Crystal	Symmetry	Functional	Result
MgPd5Si	P4/mmm	r2SCAN	bulk modulus 155 GPa
BiCdSbO6	P312	HSE06	volume 13.5 Å³ per atom